Simulation summary

theta-Al2O3 by r2SCAN+rVV10 → formation energy -3.3 eV/atom; vs lab value: Al2O3 (rhombohedral, R-3c): formation enthalpy -1675.7 kJ/mol (298 K)
Mo2Nb3 in P-3m1 by r2SCAN+rVV10 → formation energy 0.4 eV/atom
BiCaO3 in P21/c by r2SCAN+rVV10 → formation energy -2.1 eV/atom
Cu5La4Sb8 in P4mm by r²SCAN → formation energy -0.8 eV/atom
V3C in C2221 by r²SCAN → formation energy -0.4 eV/atom
Ag2SiSe3 in Cmc21 by r²SCAN → formation energy -0.3 eV/atom
PdPtTe3 in R-3m by r²SCAN → formation energy -0.4 eV/atom
TiZr3Pb4O12 in Pm by HSE → formation energy -2.5 eV/atom
ZnHf4C2N in R-3m by r²SCAN → formation energy -1.1 eV/atom
HfRb2O3 in Cmcm by r²SCAN → formation energy -2.7 eV/atom
Sn2CdSb2 in R-3m by r2SCAN+rVV10 → formation energy 0.1 eV/atom
NaNb2O8As in P21/c by r²SCAN → formation energy -2.4 eV/atom